Formula	System	Functional	Remark	Result
clean GaN(10-10) surface	surface Ga atom (bonded to 3 N, and to Cl of the adsorbate; 0.1 Å below the adsorbate-free surface's top heavy atom; one of 3 alike) beside the adsorbed product of the step HfCl4 → HfCl3* + Cl*, 1.01 nm⁻² coverage	HSE06 ΔSCF on r2SCAN+rVV10 geometries	its lab check passed, but had no case like this; the product may have lower forms	Ga 2p3/2 chemical shift referenced to the substrate's own Ga 2p3/2 line 0.42 eV
amorphous InGaZnO4 with 6.9 OH per nm²	surface Ga atom (bonded to 3 O, and to O of the adsorbate; 1.2 Å below the adsorbate-free surface's top heavy atom) beside reacted MeOH (split into CH3O (on Ga) and H (on O)), coverage 0.86 per nm²	PBEsol ΔSCF on r2SCAN+rVV10 geometries	its lab check passed, but had no case like this; one small patch, and a learned potential made the glass; the surface is metastable, as it has a lower form; other products may be lower	Ga 2p3/2 chemical shift referenced to the substrate's own Ga 2p3/2 line 0.37 eV
GaAs(100)-(2×2), ending in As dimers with one H each	surface Ga atom (bonded to 4 As; 1.6 Å below the surface's top heavy atom; one of 8 alike)	r2SCAN ΔSCF on r2SCAN+rVV10 geometries	its lab check passed, but had no case like this	Ga 2p3/2 chemical shift referenced to the substrate's own Ga 2p3/2 line 0.07 eV; initial-state component of the Ga 2p3/2 binding energy shift with respect to the substrate line -0.06 eV; Ga 2p3/2 core-level shift from the substrate line (final-state part only) 0.13 eV
fluorinated β-Ga2O3(010), with 2.9 terminal F and 8.7 bridging F per nm²	surface Ga atom (bonded to 2 F and 3 O; 1.6 Å below the surface's top heavy atom; one of 4 alike)	HSE06 ΔSCF on r2SCAN+rVV10 geometries	its lab check passed, but had no case like this; the surface is metastable, as it has a lower form	Ga 2p3/2 chemical shift referenced to the substrate's own Ga 2p3/2 line 0.07 eV
bare α-Al2O3(0001)	Ga atom (bonded to 3 C, and to O of the surface) of intact adsorbed GaMe3, coverage 0.73 per nm²	HSE06 ΔSCF on r2SCAN+rVV10 geometries	not checked against measurements; at best metastable, as a reacted form is lower	Ga 2p3/2 XPS chemical shift vs. Ga bonded to 3 C in gas-phase TMGa -0.45 eV
clean MgO(100) surface	Ga atom (bonded to 3 C, and to O of the surface) of intact adsorbed GaMe3, 0.71 nm⁻² coverage	PBEsol ΔSCF on r2SCAN+rVV10 geometries	not checked against measurements	Ga 2p3/2 XPS chemical shift vs. Ga bonded to 3 C in gas-phase TMGa -2.23 eV
unpassivated silicon (100) in the p(2×2) tilted-dimer structure	Ga atom (in C2H6Ga; bonded to 2 C, and to Si of the surface) of reacted GaMe3 (split into C2H6Ga (on Si) and CH3 (on Si)), 0.85 nm⁻² coverage	HSE06 ΔSCF on r2SCAN+rVV10 geometries	not checked against measurements; other products may be lower	Ga 2p3/2 XPS chemical shift vs. Ga bonded to 3 C in gas-phase TMGa -1.02 eV